HfWO4 (I4_1md, no. 109) was studied in HSE06 (remark: doubtful), where its calculated VBM–CBM gap equals 0.34 eV.

Pb2ZrTaO6 (Fm-3m, no. 225) was studied in r2SCAN, where its volume per atom equals 13.9 Å³ per atom.

Within r2SCAN+rVV10, Co4Al3Si (R3, no. 146) (+1.8% shear strain between [1-100] and [0001]) is found to have a N(E) within ~0.2 eV of EF of 0.750 states/eV per atom, a strain-induced change in total energy of 1.259 meV atom⁻¹ and a τ of 1.954 GPa.

YGa4 (P2_1/m, no. 11) was studied in r2SCAN, where its N(E) within ~0.2 eV of EF equals 0.246 states/eV per atom.

Within PBEsol, Mn3Cr5Fe3Si5 (R3m) (+3% biaxial strain in the (0001) plane) (remark: doubtful: the cells may be in different spin or electronic states, so their differences needn't come from the stated change) is found to have a N(E) within ~0.4 eV of EF of 0.892 states/eV per atom.

Ni2Cu2InSn (P-6m2, no. 187) was studied in HSE06, where its calculated VBM–CBM gap equals 0.00 eV.

Within HSE06, LaLiCdAs2 (P3m1) (-1.5% biaxial strain in the (0001) plane) is found to have a calculated min. direct gap of 1.606 eV, a hole effective mass mh* harmonically averaged over directions of 0.225 m0, a strain-induced change in total energy of 4.204 meV atom⁻¹ and a mean in-plane normal stress in the tension-positive convention of -1.911 GPa.

Li2ThAs2 (P-3m1, no. 164) was studied in HSE06, where its cell length a equals 4.285 angstrom, its c-axis lattice parameter equals 6.960 angstrom, its density ρ equals 5.939 g/cc and its average nearest-neighbour interatomic distance equals 2.723 angstrom.